DFT results

Crystal, System, Theory, Remark, Result
oxygen vacancy near the a-HfO₂/a-In₃GaZn₂O₈ interface, "d_int = 0.1 Å (in a-HfO₂, from interface #1)", HISS, one site in one model; one charge is only metastable; the defect moves or rebonds away from this site; a lower structure may be missing; the same calculation in HSE06 missed its lab check, transition level above valence band of amorphous In3GaZn2O8 (+2/0) 3.56 eV
N replacing O near the interface of an amorphous Al₂O₃ layer on amorphous In₃GaZn₂O₈, "0.1 Å from interface 1 in a-In₃GaZn₂O₈, coordinated by 1 Al, 1 Ga and 1 In", DFT-r2SCAN, one site in one model; the glass itself may hold the carrier; includes a wider rearrangement of the stack; an unsure charge correction; its depth differs with its charge; the same calculation in HSE06 missed its lab check, transition level above valence band of amorphous In3GaZn2O8 (+3/-1) 1.07 eV